Within r2SCAN, Be on Si's site next to Ti on Si's site in 4H-SiC in P63mc (4H polytype, charge -2, on the Si site with 4 C at 1.89 to 1.90 Å and the Si site with 4 C at 1.88 to 1.89 Å) (remark: such values missed their lab check) is found to have an initial-state Si 2p BE shift vs. pristine bulk (one atom, 3.7 Å from defect center) of -0.75 eV, a Si 2p binding-energy shift from the defect-free crystal in the initial-state approximation (average of 2 atoms 4.0 Å from the defect center) of -0.91 eV and a Si 2p binding-energy shift from the defect-free crystal in the initial-state approximation (average of 2 atoms 4.3 Å from the defect center) of -0.87 eV.